First-principles data

Compound  Symmetry  Case  Functional  Remark  Result
monoclinic hafnium dioxide  P2_1/c  defect pair of a Zr atom occupying a Hf lattice site and an Y atom occupying a Hf lattice site, charge +1, spin 1, about C1 symmetry, nucleus: Y with 7 O at 2.16 to 2.37 Å, part of the defect, 2.37 Å from the atom with the most spin  PBEsol on HSE06 geometries  the isotropic part lacks core polarization  isotropic ⁸⁹Y hyperfine coupling a 2.01 MHz; axial ⁸⁹Y hyperfine coupling b (A∥ = a + 2b) 0.15 MHz
4H-carborundum  P6_3mc  defect pair of a P atom occupying a Si lattice site and a Cl atom occupying a C lattice site, lowest-energy configuration for each charge state  hybrid DFT (HSE06)  not checked against measurements  transition level above the valence band top at a hydrostatic volume change of -1.5% (+1/0) 2.499 eV; transition level above the valence band top at a hydrostatic volume change of +1.5% (+1/0) 2.459 eV; transition level above the valence band top at -2% biaxial strain in the (001) plane (+1/0) 2.455 eV; transition level above the valence band top at -1% strain under uniaxial stress along [100] in the most favourable orientation (+1/0) 2.407 eV; transition level above the valence band top at +1% strain under uniaxial stress along [100] in the most favourable orientation (+1/0) 2.418 eV
V single atom on free-standing 1H-phase MoS2 monolayer with one Nb dopant occupying one Mo site  -  -  r2SCAN+rVV10  not checked against measurements; assumes that the spin changes freely  barrier to pass through the sheet from where it lands 3.79 eV
RuCl(CO)2/RuAl(110) with mixed Al/Ru termination  -  -  rev-vdW-DF2  -  net Bader charge on the adsorbate -1.98 e; work function change on adsorption (one adsorbate per 1.01 nm²) 0.42 eV; highest harmonic wavenumber of the adsorbate 1515 cm-1